Benchmark for Ca2FeAlO5 (Ima2)

Density. Calculations give 3.75 g/cm³ with DFT (r2SCAN) and 3.73 g/cm³ with r2SCAN+U. Experiment gives 3.77 g/cm³ (celite, 298 K), 3732 kg/m³, or 3.732 g/cm³ (orthorhombic, X-ray density) and 3.76 g/cm³ (brownmillerite, given as specific gravity).

Young's modulus. Calculations give 185 GPa with DFT (r2SCAN) and 189 GPa with r2SCAN+U. Experiment gives 125 GPa.

Formation energy. Calculations give -2.958 eV/atom with PBE+U, -2.922 eV/atom with r2SCAN+U and -2.858 eV/atom with DFT (r2SCAN). In the lab it is -5066.8 kJ/mol for Ca4Al2Fe2O10, or -2.9175 eV/atom (formation enthalpy, 298 K), -5090.3 kJ/mol for Ca4Al2Fe2O10, or -2.931 eV/atom (formation enthalpy, 293 K) and -5080 kJ/mol for Ca4Al2Fe2O10, or -2.925 eV/atom (formation enthalpy, 298 K).